Computed values

Task: estimate the a mean-field microkinetic model on optB88-vdW//rev-vdW-DF2 (worse than guessing on published processes) result for thermal ALD of Ir on Ir(111) from IrF6, then H2 (doses: 10 Pa for 2 s then 100 Pa for 10 s, with 5 s purges) (remark: this model missed its lab check; no growth of Ir; that may be false, as this functional puts deposition too far uphill).
Answer: net areal density of Ir atoms added per cycle at 100 °C 0.00 atoms/nm², net areal density of Ir atoms added per cycle at 200 °C 0.00 atoms/nm², net areal density of Ir atoms added per cycle at 300 °C 0.00 atoms/nm² and net areal density of Ir atoms added per cycle at 400 °C 0.029 atoms/nm²